First-principles data

| crystal | symmetry | system | theory | remark | result |
|---|---|---|---|---|---|
| iridium monoboride (IrB) | #63 | (100)-oriented surface, 8.1 Å thin film | DFT-PBEsol | - | work function 5.1 eV |
| MgPt2Al | #139 | - | DFT-PBEsol | - | formation energy -0.9 eV/atom |
| Pt3Se4Te2 | - | 2D form | DFT-PBEsol | doubtful | valence band maximum below the vacuum level 5.0 eV |
| C15 TiCo2 | Fd-3m | Be substituting for Co, 6.25% Be | DFT-PBEsol | - | electronic density of states near the Fermi level (within about 0.4 eV) 1.343 states/eV per atom |
| Rb2NiCl5(100) | #107 | 17.6 Å thin film | DFT-PBEsol | doubtful: two programs disagree under PBEsol | theoretical E_gap 0.4 eV |
| RhInBi | #216 | - | SG4 | doubtful: it includes the strain energy of another functional's geometry | formation energy -0.2 eV/atom |
| Mg3ZnAl3Ge2 | P31m | - | DFT-r2SCAN | - | a 6.726 angstrom; unit-cell edge length c 4.101 angstrom |
| Co7Ni2 | P-31m | neutral Co vacancy (next to 6 Co and 6 Ni), 27-atom cell | DFT-r2SCAN | - | mean radial displacement of the defect's first coordination shell (positive outward) -0.010 angstrom; maximum change in position of a host atom 0.014 angstrom |